Computed values

Formula, Symmetry, System, Method, Calculated electronic band gap [eV]
Al4GaSc3N8, "Cm, #8", -2% biaxial strain in the (010) plane, HSE06 hybrid DFT, 4.49
AlCu2RhSc4, "R-3m, #166", -, r2SCAN meta-GGA, 0.00